Simulation summary

- B19 WIr [Pmma]: SCAN DOS within ~0.2 eV of EF 0.564 states/eV per atom, average vF 6.152 10⁵ m/s
- monoclinic AgIn₂NiBiSb [C2]: r2SCAN DOS within ~0.2 eV of EF 0.460 states/eV per atom
- orthorhombic V₂Pt [Fmmm]: MS1 DOS within ~0.2 eV of EF 1.110 states/eV per atom, average vF 3.049 10⁵ m/s
- tetragonal BaPdInSi₂ [I4mm]: r2SCAN DOS within ~0.2 eV of EF 0.324 states/eV per atom, Drude ħω_p (rms average over x, y and z) 4.202 eV, basal-plane Drude plasma energy ħω_p 4.118 eV, c-axis Drude plasma frequency 4.365 eV, bulk resistivity × MFP, directional mean 21.14 10⁻¹⁶ Ω m², product of resistivity and electron mean free path in the ab plane 21.87 10⁻¹⁶ Ω m²
- tetragonal CoMoCu [P4/nmm]: AM05 DOS within ~0.2 eV of EF 0.775 states/eV per atom
- WCu [P63/mmc]: TM DOS within ~0.2 eV of EF 1.056 states/eV per atom, average vF 2.987 10⁵ m/s
- trigonal NiRu₂ [P3̄m1]: r2SCAN DOS within ~0.2 eV of EF 1.348 states/eV per atom, average vF 3.785 10⁵ m/s, Drude ħω_p (rms average over x, y and z) 7.553 eV, basal-plane Drude plasma energy ħω_p 8.131 eV, c-axis Drude plasma frequency 6.241 eV, bulk resistivity × MFP, directional mean 4.341 10⁻¹⁶ Ω m²
- cubic Ti₃SnC [Pm3̄m]: r2SCAN DOS within ~0.2 eV of EF 1.116 states/eV per atom, Drude ħω_p (rms average over x, y and z) 2.019 eV, bulk resistivity × MFP, directional mean 20.22 10⁻¹⁶ Ω m²
- ZrHfN2 [Pmmn]: r2SCAN DOS within ~0.2 eV of EF 0.300 states/eV per atom
- rhombohedral InGa₂B₂Bi₅ [R3m], using the InGa₂B₂Sb₅ cell parameters: optB88-vdW DOS within ~0.2 eV of EF 0.182 states/eV per atom
- cubic Si₄C₃Ge [P4̄3m], 6 GPa: MS1 DOS within ~0.2 eV of EF 0.131 states/eV per atom
- LaAgInGa2 [Imm2]: LDA (VWN) DOS within ~0.2 eV of EF 0.281 states/eV per atom